First-principles data

According to HSE06+rVV10 on r2SCAN+rVV10 geometries, single Re atom on freestanding pristine monolayer 1H-WSe2 (remark: the same calculation in r2SCAN+rVV10 missed its lab check; a second code binds it more weakly) has a saddle-point energy for passing through, measured from the free-atom limit of -0.48 eV.

According to DFT (r2SCAN), V_O in hexagonal lanthanum sesquioxide (space group P-3m1) (6-coordinate O site, mean O–La bond length 2.73 Å, spin-only moments 1 μB (charge +1) and 0 μB (charge 0)) (remark: such energies were too low in their lab check) has a vertical emission energy for radiative capture of an electron by the defect in charge state +1 of 0.16 eV and a vertical excitation energy from the defect level to the CBM, initial charge state 0 of 1.33 eV.

According to r2SCAN+rVV10, H2S adsorbate on the clean (111) surface of palladium (intact molecule, surface coverage 0.95 nm^-2) (remark: this method missed its lab check) has an energy of adsorption, negative when adsorption is favorable of -1.09 eV.

According to HSE06 on r2SCAN+rVV10 geometries, ZrO2:La (Pca2₁, La on 12.5% of cation sites, 3.12% of O sites vacant for charge balance), dopants filling adjacent (010) cation planes in turn (polarization flipped uniformly in a stress-free Zr28La4O62 cell, Pbcm route with oxygen moving to the other side of the cation planes) (remark: includes an atom's hop to another site) has a calculated energy gap (at the transition state) of 4.76 eV.

At the LAK on r2SCAN geometries level, an O atom (neighbours Ga at 1.86 Å (which has 4 O), Zn at 1.94 Å (4 O), Zn at 1.94 Å (4 O), In at 2.40 Å (4 O); 3.03 Å from the defect) at an O vacancy (charge +1; the missing O was bonded to 2 In and 1 Ga; nearest metals In at 1.6 Å, In at 2.3 Å, Ga at 2.8 Å, Zn at 3.3 Å and Ga at 3.4 Å) in a-In–Ga–Zn–O with cation ratio In:Ga:Zn = 1:3:2 (remark: not checked against measurements; a learned potential made the glass; this form is never the stable one in HSE06) shows an oxygen-17 isotropic hyperfine coupling (HFC) of -48.8 MHz, a ¹⁷O hyperfine principal value (smallest in magnitude) of -39.3 MHz, an intermediate-magnitude principal value of the ¹⁷O hyperfine tensor of -39.4 MHz and a ¹⁷O hyperfine tensor eigenvalue of greatest magnitude of -67.9 MHz.

At the r2SCAN+rVV10 with HSE06 band edges level, F_Te in alpha-diarsenic tritelluride (at the 4i position with 3 As nearest neighbours, average bond length 2.82 Å, with elemental reservoirs) (remark: not checked against measurements) shows a defect formation energy with E_F halfway between the VBM and CBM of -2.19 eV and a thermodynamically stable charge state at E_F = E_VBM + E_g/2 of 1 e.

At the transition-state theory on optB88-vdW//r2SCAN+rVV10 level, the reaction Hf(NMe2)4 → C8H23HfN4* + H* (by C-H scission; Hf(NMe2)4 = tetrakis(dimethylamido)hafnium) at a full inhibitor layer of 1,2-ethanedithiol (bound by ethanedithiol → C2H4* + 2 S* + H2; 2.0 per nm²), less one molecule per cell, on W(110) (clean surface) (1.48 nm² slab cell, gas phase at 10 Pa) (remark: not checked against measurements; with estimated vibrations) shows an Arrhenius parameter E_a for the rate constant from the adsorbed state at 250 °C of 0.33 eV, a base-10 logarithm of the unimolecular rate constant from the adsorbed state in s⁻¹ at 250 °C of 10.0, a base-10 logarithm of the reverse rate coefficient in s⁻¹ at 250 °C of 9.9 and a log10 of the reactive sticking coefficient at 250 °C of 0.0.

At the RPBE on r2SCAN+rVV10 geometries level, one Ir atom on free-standing monolayer GaSe with one Se vacancy in the upper face (remark: the same calculation in r2SCAN+rVV10 missed its lab check) shows an E_sheet + E_free atom − E_sheet+atom at the most stable site of 6.85 eV, a saddle-point energy for passing through, measured from the free-atom limit of -1.22 eV, a most favorable site energy, adatom on the perfect sheet as reference of -5.75 eV and an energy of the penetration transition state referenced to the adatom on the pristine sheet of -0.12 eV.